Calculated properties

Q: What does mBJ give for orthorhombic KBeN (Cmce)?
A: The mean electron mass is 0.72 m_e.